Ba$_{5}$LaRu$_{2}$Nb$_{8}$O$_{30}$ (P4/m), double counting: following, bands: pbesol, kelvin: 600; PBEsol+DMFT at 600 K, paramagnetic; energy gap from paramagnetic DMFT: 0.0 eV; mass enhancement m*/m from DFT+DMFT: 1.56; γ$_{DMFT}$ per f.u.: 13.9 mJ/(mol K²); max. long-lived local moment m$_{z}$ (DMFT, PM phase): 0.44 μ_B; max. local √⟨m_z²⟩ (DMFT): 1.49 μ_B
CuMnVO$_{4}$ (Pnma), (301)-oriented surface; r²SCAN+U+rVV10 (remark: perhaps lowered by a distortion); surface energy σ: 0.74 J m⁻²
La$_{2}$Cr$_{2}$O$_{5}$ (P4$_{2}$/m); r²SCAN+U; magnetization M: 0.00 μ_B/atom
WP$_{2}$Se$_{7}$ (R-3m); r²SCAN+rVV10; formation enthalpy: 0.07 eV/atom
CoSnF$_{4}$ (P2$_{1}$/c); r²SCAN+U+rVV10; calculated smallest direct gap: 3.51 eV
Li$_{8}$Au (I4/mmm); r2SCAN meta-GGA; V/N: 18.0 Å^3/atom
BiAuO(SO$_{4}$) (P-1); r²SCAN+rVV10; ρ$_{calc}$: 7.51 g/cm³; formation energy with respect to competing phases: 111 meV per atom; cohesive energy: 4.12 eV/atom
Li$_{2}$FeF$_{4}$ (I4/m); r²SCAN+U; G: 8 GPa; Young's modulus E: 18 GPa
SrAuSb (F-43m); r²SCAN+rVV10; magnetization M: 0.00 μ_B/atom
GaV2O5 (C2/c); r²SCAN+U; ρ$_{calc}$: 4.40 g/cm³
Fe$_{2}$VO$_{5}$ (C2/c); r²SCANh (remark: the magnetic order is undecided); largest atomic magnetic moment: 3.87 μ_B; saturation magnetisation μ_0M_s: 0.00 T
AuV3O6 (P21/c); r²SCAN+U (remark: the magnetic order is undecided); magnetization M: 0.32 μ_B/atom
BaNi2HfO6 (Pmm2); r²SCAN+U; formation enthalpy: -2.31 eV/atom
LiCo$_{2}$F$_{6}$ (C2); r²SCAN+U (remark: the magnetic order is undecided); magnetization M: 0.00 μ_B/atom
YW$_{4}$B (Pmmn); r2SCAN meta-GGA; formation enthalpy: -0.13 eV/atom
MnO2 (Fd-3m); r²SCAN+U; G: 75 GPa; Young's modulus E: 185 GPa
BaIn$_{2}$O$_{4}$ (Fd-3m); r2SCAN meta-GGA; magnetization M: 0.00 μ_B/atom
LiZnAsSe$_{4}$ (I-4); HSEsol; calculated E$_{g}$: 2.05 eV
AlNbIrTe5 (P-1); r²SCAN+rVV10; V/N: 27.1 Å^3/atom
Na2HgZnBr4 (I-42m), (213) surface; r2SCAN meta-GGA (remark: perhaps lowered by a distortion); surface energy σ: 0.09 J m⁻²
Bi$_{2}$InTe$_{3}$ (I4/mmm); r²SCAN+rVV10; formation enthalpy: -0.11 eV/atom
Y2CrCo3 (R-3m), double counting: fixed, bands: pbesol, kelvin: 600; PBEsol+DMFT at 600 K with a fixed double counting; share of the density of states projected onto magnetic ions at the poorer gap edge in dynamical mean-field theory (0 if there is no gap or a wide band sets it): 0.00 %
ordered Sn$_{0.5}$Ge$_{0.5}$ (Pmma), (102)-oriented surface; r2SCAN meta-GGA; surface energy σ: 0.70 J m⁻²
CdI2-type SiS$_{2}$, without spin polarization; r²SCAN+rVV10; ρ$_{calc}$: 2.79 g/cm³; cohesive energy: 4.31 eV/atom [experimental value: SiS2 (Ibam): cohesive energy = 4.21 eV per atom (heats of formation); SiS2 (orthorhombic, Ibam): density = 2.02 g/cm³]
Li$_{2}$BeSiO$_{4}$ (I-4); r²SCAN+rVV10; formation enthalpy: -2.85 eV/atom
Au$_{2}$Sc$_{2}$SnS$_{4}$ (Cm); r²SCAN+rVV10; V/N: 20.8 Å^3/atom
Si$_{3}$BP$_{5}$ (P2$_{1}$); r²SCAN+rVV10; magnetization M: 0.00 μ_B/atom
InGe$_{2}$ (Cmcm); r2SCAN meta-GGA; V/N: 24.2 Å^3/atom
NbWMn4 (P6_3mc, hexagonal); r2SCAN meta-GGA; G: 110 GPa; Young's modulus E: 253 GPa
C54 TiGe$_{2}$; r2SCAN meta-GGA; formation enthalpy: -0.39 eV/atom
ZrTaVO$_{7}$ (P2/c); r²SCAN+rVV10; magnetization M: 0.00 μ_B/atom
MgB4O7 (P6122), (0001) surface; r2SCAN meta-GGA; ionisation energy: 8.08 eV